First-principles data

beryllium selenide (#216), extrinsic (extra-plane) stacking fault on (111) by LDA on r2SCAN geometries => step in an electron's potential energy across the fault (going towards the cation face) -0.022 eV
aq. reaction producing NH$_{3}$ + Ti(OH)$_{3}$(OOH) from H$_{2}$O$_{2}$ + Ti(OH)$_{3}$(NH$_{2}$), 1 mol dm⁻³ in pure water, undissociated forms, no explicit solvent by LC-ωPBE-D3(BJ)/SMD//B3LYP-D4 (remark: checked against only a few measurements) => Gibbs energy of reaction at 25 °C -6.2 kJ/mol
gaseous IrH3, name: iridium trihydride by PBE0-D3(BJ)//ωB97X-D3(BJ) (remark: not checked against measurements) => adiabatic ionization energy 8.86 eV, vertical electron affinity 0.44 eV, adiabatic electron affinity 0.85 eV, anion vertical detachment energy 2.19 eV
indium gallium zinc oxide (#10), N$_{\mathrm{i}}$, Ga and Zn ordered in rows, charge +2, spin 1/2, about Cs symmetry, nucleus: Zn with 3 O at 1.94 to 1.96 Å, 2.99 Å from the atom with the most spin, mean of 2 alike by HSE06 => quadrupole coupling eQVzz/h of ⁶⁷Zn 36.3 MHz, field-gradient asymmetry η 0.28, net spin on the atom (in its Voronoi cell) 0.004 electrons, net s spin on the atom (in its PAW sphere) 0.001 electrons, net p spin on the atom (in its PAW sphere) 0.002 electrons, net d spin on the atom (in its PAW sphere) 0.001 electrons